DFT results

compound, space group, case, functional, "molecular H2O adsorption energy (DFT, r2SCAN) [eV]"
Pt6AlSn, P4/mmm, (112) surface, r²SCAN, -0.63